First-principles data

[LAK on r2SCAN geometries] amorphous ternary oxide containing indium and zinc in a mole ratio of 1 to 5, Zn atom (bonded to 4 O; 2.97 Å from the defect) at interstitial H (charge +1; as a hydroxyl; nearest metals Zn at 2.3 Å, Zn at 2.4 Å, Zn at 2.8 Å, Zn at 2.8 Å and Zn at 2.8 Å) (remark: such values missed their lab check; a learned potential made the glass): quadrupole coupling C_Q of ⁶⁷Zn = 12.5 MHz
[LAK on r2SCAN geometries] amorphous ternary oxide containing gallium and zinc in a mole ratio of 1 to 2, Zn atom (bonded to 4 O at 1.87 to 2.25 Å), no defects, quench #7 (remark: such values missed their lab check; a learned potential made the glass): quadrupole coupling C_Q of ⁶⁷Zn = 41.6 MHz
[HSE06 on r2SCAN geometries] amorphous ternary oxide containing gallium and zinc in a mole ratio of 2 to 1, Zn atom (bonded to 5 O; to 4 O without the defect; 2.62 Å from the defect) (the lower in coupling of 2 such) at interstitial H (charge +1; as a hydroxyl; nearest metals Ga at 2.3 Å, Zn at 2.6 Å, Zn at 2.6 Å, Ga at 3.0 Å and Zn at 3.3 Å) (remark: such values missed their lab check; a learned potential made the glass): quadrupole coupling C_Q of ⁶⁷Zn = 9.4 MHz
[r2SCAN] a-In–Ga–Zn–O with cation ratio In:Ga:Zn = 5:1:3, Zn atom (bonded to 5 O; to 4 O without the defect; 1.55 Å from the defect) at an O vacancy with one H 3.7 Å away (charge +1; as H on metal; the missing O was bonded to 3 In and 1 Zn; the metals nearest to the vacant site are Zn at 1.6 Å, In at 2.1 Å, In at 2.6 Å, Zn at 3.0 Å and In at 3.0 Å) (remark: such values missed their lab check; a learned potential made the glass; the sign means little, as η is near 1): quadrupole coupling C_Q of ⁶⁷Zn = 6.9 MHz, field-gradient asymmetry η = 0.98
[LAK on r2SCAN geometries] amorphous In-Zn oxide (In:Zn = 1:3), Zn atom (bonded to 4 O; 3.04 Å from the defect) at two interstitial H from a split H2 (charge 0; as one H on metal and a hydroxyl; the metals nearest to either H are Zn at 1.6 Å, Zn at 1.7 Å, Zn at 2.5 Å, Zn at 2.5 Å and In at 2.7 Å) (remark: such values missed their lab check; a learned potential made the glass; includes a lasting rearrangement of the glass): quadrupole coupling C_Q of ⁶⁷Zn = 11.6 MHz
[r2SCAN with semicore states] a-In–Ga–Zn–O with cation ratio In:Ga:Zn = 1:2:1, Zn atom (bonded to 4 O at 1.99 to 2.14 Å), no defects, quench #5 (remark: such values missed their lab check; a learned potential made the glass): quadrupole coupling C_Q of ⁶⁷Zn = -24.1 MHz
[r2SCAN with semicore states] amorphous ternary oxide containing gallium and zinc in a mole ratio of 1 to 5, Zn atom (bonded to 4 O at 1.90 to 2.08 Å), no defects, quench #4 (remark: such values missed their lab check; a learned potential made the glass): quadrupole coupling C_Q of ⁶⁷Zn = 24.1 MHz
[r2SCAN] a-In–Ga–Zn–O with cation ratio In:Ga:Zn = 3:1:1, Zn atom (bonded to 4 O; 2.96 Å from the defect) at interstitial H (charge -1; as H on metal; nearest metals Ga at 1.8 Å, In at 1.9 Å, Zn at 3.0 Å, In at 3.4 Å and In at 3.4 Å) (remark: such values missed their lab check; a learned potential made the glass; usually not the lowest form at this charge): quadrupole coupling C_Q of ⁶⁷Zn = 18.4 MHz, field-gradient asymmetry η = 0.39
[r2SCAN] amorphous In-Ga-Zn oxide (In:Ga:Zn = 2:1:3), Zn atom (bonded to 4 O; 2.44 Å from the defect) at interstitial H (charge -1; as H on metal; nearest metals In at 1.8 Å, Zn at 2.4 Å, Zn at 2.5 Å, In at 2.8 Å and Zn at 3.0 Å) (remark: such values missed their lab check; a learned potential made the glass; usually not the lowest form at this charge): quadrupole coupling C_Q of ⁶⁷Zn = 26.6 MHz, field-gradient asymmetry η = 0.78
[LAK on r2SCAN geometries] amorphous InGaZnO4 of low density (5.24 g/cm³), Zn atom (bonded to 4 O; 3.35 Å from the defect) at an O vacancy (charge +2; the missing O was bonded to 1 In, 1 Ga and 1 Zn; nearest metals Ga at 2.4 Å, In at 2.5 Å, Zn at 2.6 Å, Ga at 2.8 Å and Zn at 3.3 Å) (remark: such values missed their lab check; a learned potential made the glass; the sign means little, as η is near 1): quadrupole coupling C_Q of ⁶⁷Zn = 30.6 MHz
[LAK on r2SCAN geometries] amorphous Ga-Zn oxide (Ga:Zn = 1:1), Zn atom (bonded to 4 O; 3.10 Å from the defect) at interstitial H (charge +1; as a hydroxyl; nearest metals Ga at 2.4 Å, Ga at 2.5 Å, Zn at 2.8 Å, Zn at 2.8 Å and Ga at 3.0 Å) (remark: such values missed their lab check; a learned potential made the glass): quadrupole coupling C_Q of ⁶⁷Zn = 5.8 MHz
[r2SCAN] amorphous In-Zn oxide (In:Zn = 1:2), Zn atom (neighbours O at 1.95, 1.98 and 1.99 Å; H at 1.67 Å; nearest metal Zn at 3.00 Å; 1.67 Å from the defect) at an O vacancy holding one H (charge +1; as H on metal; the missing O was bonded to 1 In and 3 Zn; nearest metals Zn at 1.9 Å, Zn at 2.0 Å, In at 2.3 Å, Zn at 2.6 Å and Zn at 3.4 Å) (remark: such values missed their lab check; a learned potential made the glass): quadrupole coupling C_Q of ⁶⁷Zn = -7.6 MHz, field-gradient asymmetry η = 0.49
[LAK on r2SCAN geometries] amorphous In-Ga-Zn oxide (In:Ga:Zn = 1:3:6), Zn atom (with a share of the trapped electrons; neighbours O at 1.89, 2.04 and 2.14 Å; nearest metal Zn at 2.39 Å; 3.36 Å from the defect) at interstitial H (charge -1; as a hydroxyl; nearest metals Zn at 2.2 Å, Zn at 2.4 Å, Ga at 2.4 Å, Zn at 2.7 Å and Zn at 2.8 Å) (remark: such values missed their lab check; a learned potential made the glass; metals trap two of the electrons, and in HSE06 such forms are almost never as stable as charge +1; includes a lasting rearrangement of the glass; the sign means little, as η is near 1): quadrupole coupling C_Q of ⁶⁷Zn = -23.8 MHz, field-gradient asymmetry η = 0.93
[LAK on r2SCAN geometries] a-In–Ga–Zn–O with cation ratio In:Ga:Zn = 1:3:2, Zn atom (neighbours O at 1.93, 1.97, 2.04 and 2.16 Å; nearest metal Zn at 2.68 Å; 3.68 Å from the defect) at interstitial H (charge +1; as a hydroxyl; nearest metals Ga at 2.4 Å, In at 2.6 Å, Ga at 2.7 Å, Zn at 2.9 Å and Ga at 3.2 Å) (remark: such values missed their lab check; a learned potential made the glass; the sign means little, as η is near 1): quadrupole coupling C_Q of ⁶⁷Zn = 22.2 MHz, field-gradient asymmetry η = 0.93
[LAK on r2SCAN geometries] a-In–Ga–Zn–O with cation ratio In:Ga:Zn = 2:1:2, Zn atom (bonded to 4 O; 3.77 Å from the defect) at interstitial H (charge +1; as a hydroxyl; nearest metals Zn at 2.4 Å, Zn at 2.5 Å, Zn at 2.5 Å, In at 2.6 Å and In at 3.0 Å) (remark: such values missed their lab check; a learned potential made the glass; includes a lasting rearrangement of the glass): quadrupole coupling C_Q of ⁶⁷Zn = 21.2 MHz
[LAK on r2SCAN geometries] amorphous In-Ga-Zn oxide (In:Ga:Zn = 1:1:2), Zn atom (bonded to 5 O at 1.97 to 2.26 Å), defect-free, quenched sample 8 (remark: such values missed their lab check; a learned potential made the glass): quadrupole coupling C_Q of ⁶⁷Zn = 28.8 MHz
[r2SCAN] a-In–Ga–Zn–O with cation ratio In:Ga:Zn = 3:1:2, Zn atom (bonded to 4 O; 2.48 Å from the defect) at an O vacancy holding two H (charge +2; as one H on metal and a hydroxyl; the missing O was bonded to 4 In; nearest metals In at 2.1 Å, In at 2.3 Å, In at 2.3 Å, In at 2.6 Å and Ga at 3.5 Å) (remark: such values missed their lab check; a learned potential made the glass): quadrupole coupling C_Q of ⁶⁷Zn = -21.0 MHz, field-gradient asymmetry η = 0.36
[HSE06 on r2SCAN geometries] a-In–Ga–Zn–O with cation ratio In:Ga:Zn = 1:4:1, Zn atom (bonded to 5 O; 3.73 Å from the defect) at an O vacancy (charge +2; the missing O was bonded to 1 In, 1 Ga and 1 Zn; nearest metals Ga at 2.4 Å, Zn at 2.6 Å, In at 2.6 Å, Ga at 2.8 Å and Ga at 2.9 Å) (remark: such values missed their lab check; a learned potential made the glass): quadrupole coupling C_Q of ⁶⁷Zn = -23.2 MHz
[HSE06 on r2SCAN geometries] amorphous In-Ga-Zn oxide (In:Ga:Zn = 4:1:1), Zn atom (bonded to 4 O; to 5 O without the defect; 3.96 Å from the defect) at an O vacancy (charge +2; the missing O was bonded to 2 In and 1 Ga; nearest metals In at 2.0 Å, Ga at 2.1 Å, In at 2.7 Å, Zn at 3.1 Å and Ga at 3.1 Å) (remark: such values missed their lab check; a learned potential made the glass; the sign means little, as η is near 1): quadrupole coupling C_Q of ⁶⁷Zn = -15.6 MHz
[LAK on r2SCAN geometries] amorphous In-Zn oxide (In:Zn = 2:1), Zn atom (bonded to 4 O at 1.98 to 2.12 Å), defect-free, quenched sample 6 (remark: such values missed their lab check; a learned potential made the glass): quadrupole coupling C_Q of ⁶⁷Zn = -17.6 MHz
[HSE06 on r2SCAN geometries] amorphous ternary oxide containing indium and zinc in a mole ratio of 1 to 1, Zn atom (neighbours O at 2.06, 2.07, 2.09 and 2.29 Å; H at 1.74 Å; nearest metal Zn at 2.78 Å; 1.74 Å from the defect) at an O vacancy with one H 2.3 Å away (charge -1; as H on metal; the missing O was bonded to 1 In and 3 Zn; the metals nearest to the vacant site are In at 1.9 Å, Zn at 2.0 Å, Zn at 2.2 Å, Zn at 2.2 Å and In at 3.0 Å) (remark: such values missed their lab check; a learned potential made the glass; it may ionize in a larger cell; metals trap two of the electrons, and in HSE06 such forms are almost never as stable as charge +1): quadrupole coupling C_Q of ⁶⁷Zn = -8.6 MHz, field-gradient asymmetry η = 0.37
[HSE06 on r2SCAN geometries] a-In–Ga–Zn–O with cation ratio In:Ga:Zn = 5:1:6, Zn atom (neighbours O at 1.99, 2.01 and 2.12 Å; H at 1.87 Å; nearest metal Zn at 2.64 Å; 1.87 Å from the defect) at an O vacancy with one H 2.1 Å away (charge -1; as H on metal; the missing O was bonded to 2 In and 2 Zn; the metals nearest to the vacant site are In at 1.4 Å, Zn at 2.2 Å, Zn at 2.6 Å, Zn at 2.7 Å and In at 2.7 Å) (remark: such values missed their lab check; a learned potential made the glass; the structure isn't a minimum in HSE06; it may ionize in a larger cell; metals trap two of the electrons, and in HSE06 such forms are almost never as stable as charge +1): quadrupole coupling C_Q of ⁶⁷Zn = -18.6 MHz, field-gradient asymmetry η = 0.39
[r2SCAN] amorphous ternary oxide containing gallium and zinc in a mole ratio of 5 to 1, Zn atom (bonded to 4 O; 2.81 Å from the defect) at an O vacancy holding two H (charge 0; as two H on metals; the missing O was bonded to 3 Ga; nearest metals Ga at 1.7 Å, Ga at 1.9 Å, Ga at 2.1 Å, Zn at 2.9 Å and Ga at 3.0 Å) (remark: such values missed their lab check; a learned potential made the glass): quadrupole coupling C_Q of ⁶⁷Zn = -17.7 MHz, field-gradient asymmetry η = 0.70
[LAK on r2SCAN geometries] a-In–Ga–Zn–O with cation ratio In:Ga:Zn = 1:1:4, Zn atom (bonded to 4 O at 1.91 to 2.08 Å), no defects, quench #6 (remark: such values missed their lab check; a learned potential made the glass): quadrupole coupling C_Q of ⁶⁷Zn = 22.8 MHz